MoW₃SSe₇ (P3m1), +1% biaxial strain in the (0001) plane
functional: rev-vdW-DF2
strain along the (0001) plane normal: -0.457 %

ordered Ga₀.₅Al₀.₅As (P3m1), -2% biaxial strain in the (0001) plane
functional: DFT-PBEsol
strain along the (0001) plane normal: 0.964 %

WTiS₃Se (P3m1), +0.75% biaxial strain in the (0001) plane
functional: PBE+D3(BJ)
strain along the (0001) plane normal: -0.291 %

In2PAs (R3m), -3% biaxial strain in the (0001) plane
functional: DFT-PBEsol
strain along the (0001) plane normal: 1.920 %